First-principles data

[r2SCAN+rVV10] wurtzite Al0.67Sc0.33N(0001) capacitor with short-circuited Al(111) electrodes, 8 cation planes thick, ordered alloy with zigzag chains of the rarer cation, fcc Al strained to fit the film, abrupt single-domain model, polarized from bottom to top, with one N vacancy in the layer of cation plane 3 from the bottom, one per 55 Å², neutral cell (remark: not checked against measurements; an electrode reconstructed): relaxed vacancy–Sc nearest-neighbor distance = 2.07 Å, relaxed vacancy–Al nearest-neighbor distance = 1.90 Å